{"formula": "CaMgBi2", "sg": "I4/mmm", "xc": "r²SCAN+rVV10", "nearest-neighbour Mg–Bi distance [Å]": 2.97, "shortest Bi–Bi distance [Å]": 3.21, "nearest-neighbour Ca–Bi distance [Å]": 3.39}
{"formula": "MgIrPtB", "sg": "Amm2", "xc": "r2SCAN", "nearest-neighbour Ir–B distance [Å]": 2.18, "nearest-neighbour Pt–B distance [Å]": 2.22, "nearest-neighbour Mg–Pt distance [Å]": 2.78}
{"formula": "Y3RuZn2", "sg": "Cmmm", "xc": "r2SCAN", "nearest-neighbour Y–Ru distance [Å]": 2.95, "nearest-neighbour Y–Zn distance [Å]": 3.00}
{"formula": "ScAu5", "sg": "C2/m", "xc": "r2SCAN", "shortest Au–Au distance [Å]": 2.87, "nearest-neighbour Sc–Au distance [Å]": 2.90}
{"formula": "PdRhO4", "sg": "Fdd2", "xc": "r2SCAN", "nearest-neighbour Rh–O distance [Å]": 1.94, "nearest-neighbour Pd–O distance [Å]": 1.99}
{"formula": "TbHoZn2As2O2", "sg": "P4mm", "xc": "r2SCAN", "nearest-neighbour Ho–O distance [Å]": 2.23, "nearest-neighbour Tb–O distance [Å]": 2.26, "nearest-neighbour Zn–As distance [Å]": 2.53}
{"formula": "Pt6Ge2Si", "sg": "P-62m", "xc": "r2SCAN", "nearest-neighbour Pt–Ge distance [Å]": 2.45, "nearest-neighbour Pt–Si distance [Å]": 2.50}
{"formula": "Ca3Pd2Ge7", "sg": "Cmmm", "xc": "r2SCAN", "nearest-neighbour Pd–Ge distance [Å]": 2.45, "shortest Ge–Ge distance [Å]": 2.53, "nearest-neighbour Ca–Ge distance [Å]": 3.02}
{"formula": "ThCoGeN", "sg": "P4/nmm", "xc": "r2SCAN", "nearest-neighbour Co–Ge distance [Å]": 2.34, "nearest-neighbour Th–N distance [Å]": 2.34}
{"formula": "ScZr2NbZn8", "sg": "R3m", "xc": "r2SCAN", "shortest Zn–Zn distance [Å]": 2.56, "nearest-neighbour Zr–Zn distance [Å]": 2.95, "nearest-neighbour Nb–Zn distance [Å]": 2.97, "nearest-neighbour Sc–Zn distance [Å]": 3.02}
{"formula": "V12GaAs3", "sg": "Pmmm", "xc": "r2SCAN", "shortest V–V distance [Å]": 2.34, "nearest-neighbour V–As distance [Å]": 2.62, "nearest-neighbour V–Ga distance [Å]": 2.64}
{"formula": "Sc3CoGa5", "sg": "Amm2", "xc": "r2SCAN", "nearest-neighbour Co–Ga distance [Å]": 2.41, "shortest Ga–Ga distance [Å]": 2.60, "nearest-neighbour Sc–Ga distance [Å]": 2.76}